Within r2SCAN meta-GGA, a (11-20)-oriented surface of rhombohedral SrLaAsS [R3m] (4.3 Å thin film) is found to have a surface energy σ of 0.83 J/m^2. Measurements on bulk AgIn2 (C16, I4/mcm) find a band gap of 0 eV (a metal, no gap). Within vdW-DF-cx, a (100)-oriented surface of φ-AgIn2 (10.2 Å thin film) is found to have a theoretical E_gap of 0.00 eV.